Ge₂Hf₃ (P4/mbm, no. 127), under biaxial strain of -1% in the (110) plane
functional: GGA-PBEsol
V/N: 18.1 Å³ per atom

BaLi₂Se₂ (I4/mmm, no. 139)
functional: r²SCAN
V/N: 23.4 Å³ per atom